Calculated properties

- HfSi2 in Cmcm, (110) surface, C49 structure, axes c < a < b, 17.7 Å slab, relaxed in the 1×1 cell, cut between atomic planes 0.70 Å apart, with Si outermost on both sides, on one of the slab's two faces, for the outermost Si atom: r2SCAN meta-GGA (remark: r2SCAN probably overstates the clean faces' magnetism; may depend on the slab's thickness; the slab may have begun to change phase, so it may depend on the thickness) nearest-neighbour Si-Si distance, smaller of 2 distinct values 2.328 Å, shortest silicon–silicon separation, upper of 2 distinct values 2.464 Å, site-resolved magnetic moment 0.00 Bohr magnetons